Compound; Space group; System; Theory; Result
Ge6SSe2Te3; C2/m; at 3 GPa; PBE; "lattice constant a 7.000 Å; lattice constant b 12.12 Å; lattice constant c 6.965 Å; density 6.016 g/cm³; mean distance to the nearest neighbour 2.791 Å; shortest distance from Se to its first shell of neighbours 2.795 Å"
AlAg; C2/m; +0.5% biaxial strain in the (100) plane; PBE; "lattice constant a 9.657 Å; lattice constant b 2.955 Å; lattice constant c 4.806 Å; density 6.590 g/cm³; mean distance to the nearest neighbour 2.774 Å; shortest distance from Ag to its first shell of neighbours 2.774 Å"
ordered Sn0.5Ge0.5S0.25Se0.75; -; 2D sheet; rev-vdW-DF2; "lattice constant a 4.006 Å; lattice constant b 4.391 Å; mean distance to the nearest neighbour 2.591 Å; height between the outermost atoms 8.341 Å; shortest distance from Ge to its first shell of neighbours 2.417 Å; longest distance from Ge to its first shell of neighbours 2.654 Å"
ZrNb7; P2/m; -2.25% biaxial strain in the (100) plane; PBEsol; "lattice constant a 2.993 Å; lattice constant b 9.029 Å; lattice constant c 5.329 Å; density 8.682 g/cm³; mean distance to the nearest neighbour 2.750 Å; shortest distance from Nb to its first shell of neighbours 2.720 Å"